DFT results

KSnFI2 (space group P21/m) (-1.5% biaxial strain in the (001) plane) was studied in rVV10 (remark: without LO-TO splitting), where its maximum zone-center phonon frequency (no LO-TO splitting) equals 368 cm⁻¹. Within PBEsol, AlZn3 (space group Pm-3m) (on the lattice of AlPd3) (remark: without LO-TO splitting) is found to have a maximum zone-center phonon frequency (no LO-TO splitting) of 259 cm⁻¹. Within r²SCAN, GaHg3Sr (space group I4mm) (+0.75% [100] uniaxial strain) (remark: without LO-TO splitting) is found to have a maximum zone-center phonon frequency (no LO-TO splitting) of 171 cm⁻¹. Ru2Ni (space group P-3m1) was studied in PBEsol (remark: without LO-TO splitting), where its maximum zone-center phonon frequency (no LO-TO splitting) equals 259 cm⁻¹. B4PAsSb2 (space group Pmm2) was studied in PBEsol (remark: without LO-TO splitting), where its maximum zone-center phonon frequency (no LO-TO splitting) equals 699 cm⁻¹. Within r²SCAN, Pb7S5Se2 (space group R-3m) (remark: without LO-TO splitting) is found to have a maximum zone-center phonon frequency (no LO-TO splitting) of 232 cm⁻¹. Al4Ga2Sb3As3 (space group Pmm2) was studied in PET-OMAD-S+D3(BJ) (machine-learned potential) (remark: without LO-TO splitting), where its maximum zone-center phonon frequency (no LO-TO splitting) equals 363 cm⁻¹. Within SevenNet-0 (machine-learned potential), NbLuMg2O6 (space group R3) (remark: without LO-TO splitting) is found to have a maximum zone-center phonon frequency (no LO-TO splitting) of 719 cm⁻¹. Al2Ga5P3Sb4 (space group R3m) (+1.5% biaxial strain parallel to (0001)) was studied in PET-OMAD-S (machine-learned potential) (remark: without LO-TO splitting), where its maximum zone-center phonon frequency (no LO-TO splitting) equals 419 cm⁻¹. Within PBEsol, TaAgTlKSe4 (space group I222) (constrained to the KTlInTaSe4 lattice) (remark: without LO-TO splitting) is found to have a maximum zone-center phonon frequency (no LO-TO splitting) of 253 cm⁻¹. In2Al2AsBi3 (space group P-4m2) was studied in PET-OMAD-S (machine-learned potential) (remark: without LO-TO splitting), where its maximum zone-center phonon frequency (no LO-TO splitting) equals 295 cm⁻¹. PbCoNb (space group F-43m) (constrained to the NbIrPb lattice) was studied in r²SCAN (remark: without LO-TO splitting), where its maximum zone-center phonon frequency (no LO-TO splitting) equals 181 cm⁻¹. Within PBEsol, Sc3K3Se2STe3 (space group Cm) (remark: without LO-TO splitting) is found to have a maximum zone-center phonon frequency (no LO-TO splitting) of 271 cm⁻¹. Mn3FeAl4 (space group P4/mmm) was studied in r²SCAN (remark: doubtful: it relaxed to a cell whose proportions differ from the given one's by over 8%; without LO-TO splitting), where its maximum zone-center phonon frequency (no LO-TO splitting) equals 345 cm⁻¹. Ti3S3Se2Te (space group R3) (+1.2% [0001] uniaxial strain) was studied in rVV10 (remark: without LO-TO splitting), where its maximum zone-center phonon frequency (no LO-TO splitting) equals 339 cm⁻¹. Within HSE06, AuCd-type PtMo (strained +3.6% in shear between [010] and [001]) (remark: without LO-TO splitting) is found to have a maximum zone-center phonon frequency (no LO-TO splitting) of 232 cm⁻¹.